Calculations on NaBa<sub>2</sub>VO<sub>4</sub>(O<sub>2</sub>) (space group I4/mcm, #140) with HSE06 yield a theoretical least direct gap of 3.68 eV.